Simulation summary

Within DFT (LDA), vacancy-compensated Y-doped Pca2₁ HfO2, Y on 6.25% of cation sites and vacancies on 1.56% of O sites (clamped to the polar phase's (111) plane at +3% biaxial strain, in its own lowest orientation, one quasi-random Hf30Y2O63 cell) (remark: not checked against measurements) is found to have an energy relative to the polar Pca21 film of 0.0 meV per formula unit.

Within r²SCAN+rVV10, polar orthorhombic (Pca21) ZrO2 with Sr on 6.25% of the cation sites and compensating vacancies on 3.12% of the O sites (clamped to the polar phase's (111) plane at -2% biaxial strain, in its own lowest orientation, one quasi-random Zr30Sr2O62 cell) (remark: not checked against measurements) is found to have an energy relative to the polar Pca21 film of 0.0 meV per formula unit.

antipolar orthorhombic (Pbca) HfO2 co-doped with 6.25 cat.% Y and 6.25 cat.% Ta (clamped to the polar phase's (001) plane at +2% biaxial strain, in its own lowest orientation, one quasi-random Hf28Y2Ta2O64 cell) was studied in HSE06 on r²SCAN+rVV10 geometries (remark: not checked against measurements), where its energy relative to the polar Pca21 film equals -12.0 meV per formula unit.

antipolar o-HfO2 (Pbca) with Sn substituted at 6.25% of the cation sites (clamped to the polar phase's (111) plane at +2% biaxial strain, in its own lowest orientation, one quasi-random Hf30Sn2O64 cell) was studied in HSE06 on r²SCAN+rVV10 geometries (remark: not checked against measurements), where its energy relative to the polar Pca21 film equals 7.0 meV per formula unit.

Within r²SCAN+rVV10, vacancy-compensated Be-doped Pca2₁ HfO2, Be on 3.12% of cation sites and vacancies on 1.56% of O sites (clamped to the polar phase's (111) plane at 0% biaxial strain, in its own lowest orientation, one quasi-random Hf31BeO63 cell) (remark: not checked against measurements) is found to have an energy relative to the polar Pca21 film of 0.0 meV per formula unit.

Within HSE06 on r²SCAN+rVV10 geometries, vacancy-compensated La-doped Pca2₁ Hf0.5Zr0.5O2, La on 12.5% of cation sites and vacancies on 3.12% of O sites (clamped to the polar phase's (111) plane at 0% biaxial strain, in its own lowest orientation, one quasi-random Hf14Zr14La4O62 cell) (remark: not checked against measurements) is found to have an energy relative to the polar Pca21 film of 0.0 meV per formula unit.

Within DFT (LDA), vacancy-compensated Zn-doped Pca2₁ ZrO2, Zn on 3.12% of cation sites and vacancies on 1.56% of O sites (clamped to the polar phase's (001) plane at +2% biaxial strain, in its own lowest orientation, one quasi-random Zr31ZnO63 cell) (remark: not checked against measurements) is found to have an energy relative to the polar Pca21 film of -12.5 meV per formula unit.

Er-doped tetragonal (P42/nmc) HfO2 with Er on 6.25% of cation sites and compensating vacancies on 1.56% of O sites (clamped to the polar phase's (001) plane at -2% biaxial strain, in its own lowest orientation, one quasi-random Hf30Er2O63 cell) was studied in r²SCAN+rVV10 (remark: this method missed its lab check), where its energy relative to the polar Pca21 film equals 34.7 meV per formula unit.

monoclinic P21/c Hf0.5Zr0.5O2 with 3.12% cation-site Zn doping and 1.56% of O sites vacant for charge compensation (clamped to the polar phase's (001) plane at +2% biaxial strain, in its own lowest orientation, one quasi-random Zr16Hf15ZnO63 cell) was studied in DFT (LDA) (remark: not checked against measurements), where its energy relative to the polar Pca21 film equals -74.2 meV per formula unit.

Within DFT-PBEsol, monoclinic P21/c Hf0.5Zr0.5O2 with 3.12% cation-site Sr doping and 1.56% of O sites vacant for charge compensation (clamped to the polar phase's (111) plane at -1% biaxial strain, in its own lowest orientation, one quasi-random Zr16Hf15SrO63 cell) (remark: not checked against measurements; the monoclinic phase is strongly distorted) is found to have an energy relative to the polar Pca21 film of 29.1 meV per formula unit.

Ba-substituted Pbca ZrO2 (antipolar orthorhombic), Ba/(all cations) = 6.25%, compensating O vacancy site fraction = 3.12% (clamped to the polar phase's (111) plane at 0% biaxial strain, in its own lowest orientation, one quasi-random Zr30Ba2O62 cell) was studied in r²SCAN+rVV10 (remark: not checked against measurements), where its energy relative to the polar Pca21 film equals -21.6 meV per formula unit.

Within HSE06 on r²SCAN+rVV10 geometries, Hf0.5Zr0.5O2 with the antipolar Pbca structure (clamped to the polar phase's (101) plane at +1% biaxial strain, in its own lowest orientation, one quasi-random Hf16Zr16O64 cell) (remark: not checked against measurements) is found to have an energy relative to the polar Pca21 film of -6.3 meV per formula unit.